{"formula": "m-HfO2", "case": "Al–Cu complex (Al_Hf–Cu_i), charge +3, spin 1/2, about C1 symmetry, nucleus: Cu with 5 O at 1.80 to 2.36 Å, 1 Al at 2.53 Å and 1 Hf at 2.68 Å, part of the defect, 3.24 Å from the atom with the most spin", "xc": "DD-PBE0 on HSE06 geometries", "local spin population from Voronoi analysis [electrons]": -0.001}
{"formula": "4H-SiC", "case": "Mo in an interstitial position (Mo_i), 4H polytype, charge +3, spin 3/2, about C3v symmetry, nucleus: Si with 4 C at 1.87 to 1.88 Å, 3.97 Å from the atom with the most spin, mean of 3 alike", "xc": "DD-PBE0 on HSE06 geometries", "remark": "the ground state is unsure", "local spin population from Voronoi analysis [electrons]": 0.010}